Computed values

## ordered InAs0.75P0.25 (space group P-43m, No. 215)
DFT-LDA results
remark: doubtful: it includes the strain energy of another functional's geometry
energy of mixing from InP and InAs in the F-43m structure: 4.322 meV/atom